Compound; Space group; System; Functional; E_surf [J m⁻²]
ZnV4Si7; C2/c; (110) surface; DFT (r2SCAN); 2.0
NiFe3; Cmmm; (111) surface; DFT (r2SCAN); 2.5